DFT results

formula	system	functional	remark	isotropic ⁹⁹Tc hyperfine coupling a [MHz]	axial ⁹⁹Tc hyperfine coupling b (A∥ = a + 2b) [MHz]
alpha-aluminium oxide	Tc(Al) defect, charge +2, spin 1, about C1 symmetry, nucleus: Tc with 6 O at 1.85 to 1.99 Å, part of the defect and with the most spin	DD-PBE0 on HSE06 geometries	transition-metal guests' couplings missed their lab check; the orbital term is left out, and may be large	-375	65.5
periclase (magnesium monoxide)	Tc(Mg) defect, charge +3, spin 1, about D4h symmetry, nucleus: Tc with 6 O at 1.93 to 2.01 Å, part of the defect and with the most spin	DD-PBE0 on HSE06 geometries	transition-metal guests' couplings missed their lab check; the orbital term is left out, and may be large	-376	69.9